Computed values

- atomic oxygen on the Tc monolayer supported on Re/Mo(110) at a strain of +6%: r2SCAN (free layers: 2, layers: 4) O adsorption energy at 1/4 ML -5.11 eV, O adsorption energy from 1/4 to 1/2 ML -3.79 eV, O adsorption energy from 1/2 to 1 ML -2.97 eV, upright O vibration at 1/4 ML 416 cm⁻¹